Simulation summary

At the SevenNet-l3i5 (machine-learned potential) level, NbWRuC in P-6m2 shows an elastic stiffness c11 of 312.3 GPa, an elastic stiffness c12 of 225.9 GPa, an elastic stiffness c13 of 267.9 GPa, an elastic stiffness c33 of 397.9 GPa and an elastic stiffness c44 of -67.54 GPa. At the AM05 level, GaAl2B2Sb5 in R3m (-1% uniaxial strain along [0001]) shows a strain energy of 1.022 meV atom⁻¹ and a uniaxial stress (tension positive) of -1.322 GPa.